First-principles data

gas-phase reaction CH3CHCHC(CH3)O → CH3C(O)CHCHCH2 + H by ωB97M-V//PBE0-D3(BJ) (remark: not checked against measurements) → reaction enthalpy at 298 K 352.6 kJ/mol
the gas-phase reaction Ti(nPr)Cl3 → TiHCl3 + propene by ωB97M(2)//PBE0-D3(BJ) (remark: not checked against measurements) → reaction enthalpy at 298 K 141.3 kJ/mol
gas-phase reaction Ta(N(CH3)2)5 → Ta(CH3NCH2)(N(CH3)2)3 + HN(CH3)2 by ωB97M-V//PBE0-D3(BJ) (remark: not checked against measurements) → reaction enthalpy at 298 K 100.6 kJ/mol
the gas-phase ligand exchange Nb((CH3)3CN)(N(CH3)2)3 + SiH2Cl2 → Nb((CH3)3CN)(N(CH3)2)2Cl + SiH2ClN(CH3)2 by r²SCAN-D4//ωB97X-D3(BJ) (remark: not checked against measurements) → reaction enthalpy at 298 K -78.9 kJ/mol
the gas-phase reaction Mo(EtCp)(CO)2(NO) + NH3 → Mo(NH2)(CO)2(NO) + EtCpH by PBE0-D3(BJ) (remark: not checked against measurements) → reaction enthalpy at 298 K 204.4 kJ/mol, reaction entropy at 298 K and 1 bar 56 J/(mol K)
gas-phase reaction Zn(C2H5)I → Zn(C2H5) + I by rev-vdW-DF2//PBE0-D3(BJ) (remark: not checked against measurements) → reaction enthalpy at 298 K 312.1 kJ/mol
the gas-phase reaction MoO2Br2 + cyclo[NHSiH2NHSiH2] → MoO2(cyclo[NSiH2NHSiH2])Br + HBr, second reactant: a molecular model of a silazane ring of two Si; surface modeled: silicon nitride by r²SCAN-D4//ωB97X-D3(BJ) (remark: not checked against measurements; a structure keeps a stray imaginary mode) → reaction enthalpy at 298 K 19.7 kJ/mol
the gas-phase reaction cyclo[C(CH(CH3)2)CH2CH2C(CH3)CHCH] → cyclo[C(CH(CH3)2)CHCH2C(CH2)CHCH] + H2 by rev-vdW-DF2//PBE0-D3(BJ) (remark: not checked against measurements) → reaction enthalpy at 298 K 102.5 kJ/mol
the gas-phase reaction Rh(C5Me5)(chd) + H2 → RhH(chd) + C5Me5H, chd: 1,3-cyclohexadiene by ωB97M-V//PBE0-D3(BJ) (remark: not checked against measurements; unsure, as CCSD(T) disagrees) → reaction enthalpy at 298 K 239.0 kJ/mol, Gibbs energy of reaction at 298 K and 1 bar 215 kJ/mol, Gibbs energy of reaction at 500 K and 1 bar 198 kJ/mol, Gibbs energy of reaction at 700 K and 1 bar 182 kJ/mol
gas-phase reaction RhF3 + NH3 → RhF2(NH2) + HF by PBE0-D3(BJ) (remark: not checked against measurements; a ground state's spin is unsure) → reaction enthalpy at 298 K -56.2 kJ/mol, reaction entropy at 298 K and 1 bar -5 J/(mol K)
gas-phase reaction IrCp(CO)2 + H2 → IrH(CO)2 + CpH by CCSD(T)//PBE0-D3(BJ) (remark: not checked against measurements) → reaction enthalpy at 298 K 208.0 kJ/mol
the gas-phase reaction Ti(N(CH3)2)3Cp → Ti(N(CH3)2)2Cp + N(CH3)2 by rev-vdW-DF2//PBE0-D3(BJ) (remark: not checked against measurements) → reaction enthalpy at 298 K 292.7 kJ/mol
the gas-phase oxidative addition Ni(CO)3 + Si2H6 → Ni(SiH3)2(CO)3 by r²SCAN-D4//ωB97X-D3(BJ) (remark: the same calculation in ωB97M-V missed its lab check on transition metals' reaction enthalpies; the bond is only partly broken in the product) → reaction enthalpy at 298 K -40.4 kJ/mol
gas-phase reaction SiI3CH2CHCH2 → CH2CHCH2 + SiI3 by ωB97M(2)//PBE0-D3(BJ) (remark: not checked against measurements) → reaction enthalpy at 298 K 297.9 kJ/mol
gas-phase silylation reaction Co(CH$_{2}$CHCH$_{2}$)(CO)$_{3}$ + SiH$_{4}$ → Co(SiH$_{3}$)(CO)$_{3}$ + CH$_{3}$CHCH$_{2}$ by r²SCAN-D4//ωB97X-D3(BJ) (remark: not checked against measurements) → reaction enthalpy at 298 K 53.5 kJ/mol
the gas-phase reaction Si2H6 + HF → SiH2(SiH3)F + H2 by ωB97M-V//PBE0-D3(BJ) → reaction enthalpy at 298 K -103.5 kJ/mol, Gibbs energy of reaction at 298 K and 1 bar -101 kJ/mol, Gibbs energy of reaction at 500 K and 1 bar -100 kJ/mol, Gibbs energy of reaction at 700 K and 1 bar -99 kJ/mol